Computed values

Crystal; Case; Method; Strongest attractive force pulling the bromine atom back towards the surface [eV/Å]; Outward normal displacement of Br at peak force [Å]; Exit angle relative to the surface normal as the bromine breaks free [degrees]; E_kin,∥(Br) on clearing the surface [eV]; E_kin of the slab at the instant the ejected Br clears the surface [eV]; Largest slab-atom displacement at the moment the ejected Br comes clear [Å]
aminated monoclinic HfO2(001), with 3.8 bridging NH2 and 3.8 bridging OH per nm², then modified (NH2 replaced by Br: 0.9 per nm²); recoil ejection of Br from the surface, PKA: Br with 1 Br–Hf bond to the surface, depth from topmost atom: 0.19 Å, E_PKA = 5.912 eV, direction: outward normal, cell: 1.06 nm², temperature: 0 K, one trajectory; r2SCAN molecular dynamics; 1.25; 0.71; 4; 0.01; 0.14; 0.64